Computed values

| Formula | Symmetry | Functional | Remark | Formation energy [eV/atom] |
|---|---|---|---|---|
| Co-Ni-Pt-Cu compound Co$_{4}$NiPt$_{4}$Cu | Cm | PET-OMat-S (machine-learned potential) | - | -0.01 |
| Pd2NiAu3Sn6 | C2/m | WC | doubtful: it includes the strain energy of another functional's geometry | -0.27 |
| Ru-Ni compound RuNi$_{8}$ | I4/mmm | DFT (r2SCAN) | - | 0.04 |
| Ir-Pt-Sn compound IrPtSn$_{4}$ | P4/mmm | DFT (r2SCAN) | - | -0.39 |